Simulation summary

Compound, Space group, Functional, Remark, Formation energy per atom [eV per atom]
WTaAl6, #12, SCAN, doubtful: it includes the strain energy of another functional's geometry, -0.23
Be2ZnCl6, #21, r2SCAN meta-GGA, -, -1.42
InGa3N4, #160, MACE-MPA-0 (machine-learned potential), -, -0.33
stannite Cu2CdSiTe4, I-42m, DFT (PBEsol), -, -0.14